First-principles data

When orthorhombic AgOSY (space group Pcca, orthorhombic) is calculated with r2SCAN, the bulk modulus is 82 GPa.